Calculated properties

At the BLYP level, KRhSe2 in R3m shows a ΔEf of -0.74 eV per atom.
According to HSE06 hybrid DFT, RuPdNi2Si2 in P4mm, No. 99 has a stiffness matrix element C33 of 364.1 GPa, a stiffness matrix element C44 of 103.8 GPa and a Hill-averaged Poisson ratio of 0.361.
At the PET-OMat-S (machine-learned potential) level, Ta2NbCN2 in Pm, No. 6 (under +1.5% shear between [100] and [010]) shows an elastic strain energy of 1.240 meV atom⁻¹ and a shear component of the stress tensor of 2.254 GPa.
At the SevenNet-0 (machine-learned potential) level, Ti3Si3Mo2Ru4 in I4/mmm, No. 139 shows a B0 of 226 GPa.